* ScCuSi2As4(103) surface in I-4, tetragonal: DFT (r2SCAN) (remark: may be polar) specific surface energy 0.75 J/m2